Simulation summary

We ran r2SCAN+rVV10 on the reaction Ba* + 2 F* + 2 Ga(NMe2)3(g) → Ba vacancy + Ba(NMe2)2(g) + 2 GaF(NMe2)2(g) at a top Ba atom (originally bonded to 7 F) on BaF2 surface with (111) orientation (surface area of 1.48 nm² per cell) (remark: this method missed its lab check on which materials etch) and found that its overall reaction energy per atom removed is 7.93 eV.